First-principles data

Ti<sub>2</sub>HgCBi<sub>2</sub> (space group P6<sub>3</sub>/mmc) / DFT (r2SCAN) / heat of formation: -0.44 eV per atom